DFT results

NaCaBO3 (C2/c) | r²SCAN | formation enthalpy -2.7 eV per atom
Ca6As (R-3m) | r²SCAN | volume 42 A^3/atom